* trigonal MoSSe [#164], -4.5% equibiaxial strain in (0001): PBE+D3(BJ) computed minimum vertical band gap 1.490 eV
* rhombohedral InGaAl2O6 [#146], under 2 GPa pressure: GGA-PBEsol computed minimum vertical band gap 3.432 eV
* In4AlP3As2 [R3m]: GGA-PBEsol computed minimum vertical band gap 0.348 eV
* Al8Te3Se3S2 [P3m1]: vdW-DF-cx computed minimum vertical band gap 1.255 eV
* TiO2 [P42/nmc], on the lattice of HfO2: GW (G0W0 from PBE) computed minimum vertical band gap 3.197 eV; vs expt.: unstrained TiO2 (anatase, I41/amd): smallest direct gap = 3.5 eV
* tetragonal hafnium zirconate [#115], +0.8% [110] uniaxial strain: TASK computed minimum vertical band gap 5.545 eV
* SnGe3O8 [Cmmm], -3% uniaxial strain along [001]: PBE0@PBE computed minimum vertical band gap 3.632 eV
* orthorhombic aluminium niobate [#65], +2% [001] uniaxial strain: GW (G0W0 from PBE) computed minimum vertical band gap 3.126 eV